{"compound": "InSCl", "space_group": "Pmmn", "method": "HSE06+D3", "mean atomic volume [Å^3/atom]": 23}
{"compound": "Sr2RuH5", "space_group": "I4mm", "method": "r²SCAN", "mean atomic volume [Å^3/atom]": 14}
{"compound": "Au3TlSi", "space_group": "Amm2", "method": "r²SCAN", "mean atomic volume [Å^3/atom]": 22}
{"compound": "Rb2LiSbCl6", "space_group": "P-3m1", "method": "r2SCAN+rVV10", "mean atomic volume [Å^3/atom]": 28}